Simulation summary

DD-PBE0 on HSE06 geometries run on wurtzite AlN [P63mc], Hf on Al's site next to O on N's site, charge -1, spin 1/2, about Cs symmetry finished: total aluminum spin population = 0.32 electrons, total hafnium spin population = 0.41 electrons, total nitrogen spin population = 0.25 electrons, total oxygen spin population = 0.02 electrons
hybrid DFT (HSE06) run on α-Al₂O₃ [R3̄c], Ca–Ca complex (CaAl–CaAl), charge state -1, total spin 1/2, approximate point group C1 finished: total aluminum spin population = -0.01 electrons, total calcium spin population = 0.01 electrons, total oxygen spin population = 1.00 electrons